{"formula": "CH4 adsorbed on β-Si3N4(0001) with 6.0 Si-H and 6.0 NH per nm²", "case": "coverage 0.67 per nm², intact", "xc": "r²SCAN+rVV10", "min. nonbonded d(H···H), adsorbate-surface [Å]": 2.16, "maximum change in C–H bond length upon adsorption [Å]": 0.002}